As measured, unstrained CdTe (F-43m) has an electron mass of 0.11 m_e (density-of-states). revTPSS predicts that zinc-blende CdTe (F-43m) (-3% uniaxial strain along [111], other dimensions held) has an effective mass of electrons of 0.08 mₑ. DFT-PBEsol predicts that BiCoTi (F-43m) has an effective mass of electrons of 2.04 mₑ. DFT-PBE gives Zn3MgSe4 (Cm) an effective mass of electrons of 0.12 mₑ. DFT-PBEsol predicts that orthorhombic FeS2 has an effective mass of electrons of 1.44 mₑ. DFT (LDA) predicts that ZnSiN2 (P3m1) (at 1.5 GPa) has an effective mass of electrons of 0.26 mₑ. PBE+D3(BJ) gives NaCl-type SrS (-1.5% biaxial strain in the (001) plane) (remark: doubtful) an effective mass of electrons of 0.41 mₑ. DFT-PBEsol predicts that AgHF2 (R-3m) has an effective mass of electrons of 0.55 mₑ. DFT (LDA) predicts that YInN2 (R-3m) has an effective mass of electrons of 0.33 mₑ. TPSS predicts that GaSc2N3 (I4/mmm) (on the lattice of Sc2AlN3) has an effective mass of electrons of 0.23 mₑ. DFT-PBEsol predicts that NaNCO (R3m) (+1.5% biaxial strain in the (0001) plane) has an effective mass of electrons of 0.65 mₑ. DFT-PBEsol predicts that Zn2CdSSe2 (I-4m2) (on the lattice of MgZn2SSe2) has an effective mass of electrons of 0.10 mₑ. PBE+D3(BJ) predicts that B3 BeTe (+1% uniaxial strain along [111]) has an effective mass of electrons of 0.29 mₑ. As measured, ZnTe (F-43m) at ambient pressure has an electron mass of 0.124 m_e (conduction band edge). PBE+U predicts that sphalerite ZnTe (at 1.5 GPa) has an effective mass of electrons of 0.10 mₑ. PBE+D3(BJ) gives magnesite (MgCO3) (R-3c) an effective mass of electrons of 1.19 mₑ. BLYP gives CuAu-ordered AlGaAs2 an effective mass of electrons of 0.08 mₑ. DFT (LDA) gives NaInO2 (R-3m) (-0.5% uniaxial strain along [0001]) an effective mass of electrons of 0.28 mₑ. DFT-PBEsol gives Sr2ZnN2 (I4/mmm) an effective mass of electrons of 0.33 mₑ. DFT-PBE gives TaNaN2 (R-3m) (-2.4% biaxial strain in the (11-20) plane) (remark: doubtful) an effective mass of electrons of 0.58 mₑ. DFT (r2SCAN) predicts that MoBeO4 (F-43m) has an effective mass of electrons of 3.82 mₑ. BLYP predicts that NaSbF6 (Fm-3m) has an effective mass of electrons of 0.85 mₑ. GLLB-SC gives AlScN2 (R-3m) (+1.6% biaxial strain in the (0001) plane, other dimensions held) an effective mass of electrons of 0.43 mₑ. DFT-PBEsol predicts that ZnBeS2 (P-4m2) (-3.6% uniaxial strain along [100]) has an effective mass of electrons of 0.39 mₑ. When unstrained SnO2 (P42/mnm) is measured, the electron mass is 0.3 m_e (density-of-states). AM05 predicts that cassiterite (SnO2) (+0.75% biaxial strain in the (001) plane) (remark: doubtful: the gap is so narrow that the bands may be inverted) has an effective mass of electrons of 0.14 mₑ. DFT-PBEsol gives AlGaN2 (R-3m) an effective mass of electrons of 0.32 mₑ.